The (0001) surface of corundum-type In2O3 (12.1 Å film) was studied in rVV10, where its electron affinity (EA) equals 5.14 eV. In experiments on In2O3 (Ia-3), the electron affinity is 4.5 eV.